DFT results

[GGA-PBE] MoC in P63/mmc, (10-10) surface plane, slab thickness = 7.5 Å: WF = 4.53 eV [experiment: MoC (phase not stated): work function = 3.8 eV]
[GGA-PBEsol] L10 PdAu, (110) surface plane, slab thickness = 6.0 Å: WF = 5.45 eV
[GGA-PBE] Au, (111)-oriented film, t ≈ 12 Å, outermost Au atoms replaced with Ag: WF = 4.58 eV
[GGA-PBE] ε-Ag3Sn, (100) surface plane, slab thickness = 9.6 Å: WF = 4.44 eV